## Ge₂Si₇C₃ (Cm)
r²SCAN+rVV10 results
electronic DOS in a window of about ±0.4 eV centered on the Fermi energy: 0.099 states/eV per atom

## IrTiSi (Pnma), uniaxially strained by +0.5% along [001]
r²SCAN results
electronic DOS in a window of about ±0.4 eV centered on the Fermi energy: 0.612 states/eV per atom
total energy per atom referenced to zero strain: 0.301 meV per atom
axial stress under uniaxial loading (tensile positive): 1.509 GPa

## AlAgPdHf (F-43m)
HSE results
electronic DOS in a window of about ±0.4 eV centered on the Fermi energy: 0.314 states/eV per atom

## MnFe3Pt12 (Im-3m)
GGA-PBEsol results
remark: not the ground state
electronic DOS in a window of about ±0.4 eV centered on the Fermi energy: 0.982 states/eV per atom
spin polarization near the Fermi level: -26.49 %
G_Hill: 101.0 GPa
Hill Young's modulus EH: 267.5 GPa
elastic stiffness c11: 351.6 GPa
elastic stiffness c12: 205.2 GPa

## HfIr6Sn (Amm2)
TASK results
electronic DOS in a window of about ±0.4 eV centered on the Fermi energy: 0.667 states/eV per atom

## Ti6O (P-31c), +2% biaxial strain in the (0001) plane, other dimensions held
GGA-PBEsol results
electronic DOS in a window of about ±0.4 eV centered on the Fermi energy: 0.891 states/eV per atom
total energy per atom referenced to zero strain: 11.40 meV per atom
avg. in-plane stress (+ = tension): 6.080 GPa

## PtI₃ (P321)
WC results
electronic DOS in a window of about ±0.4 eV centered on the Fermi energy: 0.801 states/eV per atom

## RuKCs₂C₆N₆ (Fm-3m)
AM05 results
electronic DOS in a window of about ±0.4 eV centered on the Fermi energy: 0.379 states/eV per atom
spin polarization near the Fermi level: -37.76 %
maximum site-projected spin moment: 0.608 μB